## Ru interstitial defect in hydrogenated a-C with 36 at.% H, charge state q = +1, electron chemical potential at midgap, average over the cells' most stable sites
PBEsol on r2SCAN geometries results
remark: not checked against measurements; the glass is a bond-switching model
solution energy (against bulk Ru): 3.25 eV
solution energy (against a free Ru atom): -4.52 eV